DFT results

We ran DFT (r2SCAN) on SrMgH4 (010) (Cmc2_1, no. 36) (19.9-Å-thick slab) and found that its electron affinity is 1.8 eV.
When Ba2PN3 (001) (P-1, no. 2) (12.5-Å-thick slab) is calculated with HISS+SOC, the electron affinity is 0.9 eV.
When lanthanum orthoniobate (110) (Cmc2_1, no. 36) (7.6-Å-thick slab) is calculated with DFT (PBEsol), the electron affinity is 2.2 eV.
When the (11-20) surface of Ga3BN3P (P3m1) (7.9 Å film) is calculated with DFT (PBEsol), the electron affinity is 4.1 eV.
When InAlBP3 (110) (Pmn2_1, no. 31) (10.5-Å-thick slab) is calculated with vdW-DF3-opt2, the electron affinity is 4.5 eV.
When the (110) surface of Al2NP (Pmc21) (6.0 Å film) is calculated with DFT-LDA, the electron affinity is 3.7 eV.
When Mg2BN2Br (010) (C2/c, no. 15) (9.9-Å-thick slab) is calculated with LAK, the electron affinity is 2.7 eV.
When Fr2TlRhF6 (110) (Fm-3m, no. 225) (9.8-Å-thick slab) is calculated with TM, the electron affinity is 3.1 eV.
When YGaSe2 (11-20) (R-3m, no. 166) (8.1-Å-thick slab) is calculated with WC, the electron affinity is 3.0 eV.
We ran DFT (r2SCAN) on the (11-20) surface of KRhF6 (R-3) (7.5 Å film) and found that its electron affinity is 7.9 eV.
When ordered Cd0.75Hg0.25Te (11-20) (P3m1, no. 156) (9.2-Å-thick slab) is calculated with DFT-LDA, the electron affinity is 4.1 eV.
We ran PBEsol+D3 on InAl2P2As (10-10) (P6_3mc, no. 186) (3.5-Å-thick slab) and found that its electron affinity is 3.2 eV.
We ran optPBE-vdW on a slab cut parallel to the (010) plane of MgCdZn3Te5 (thickness t ≈ 9 Å (ordered-cell indices), Se substitution at the outermost Te sites) and found that its electron affinity is 4.1 eV.
We ran DFT (r2SCAN) on FrGaSSe (100) (P-1, no. 2) (11.1-Å-thick slab) and found that its electron affinity is 2.6 eV.
When the (10-10) surface of ScGaO3 (P63/mmc) (8.6 Å film) is calculated with r²SCAN+rVV10, the electron affinity is 3.6 eV.
We ran HSEsol on CdHg2ZnS4 (11-20) (P3m1, no. 156) (8.1-Å-thick slab) and found that its electron affinity is 4.3 eV.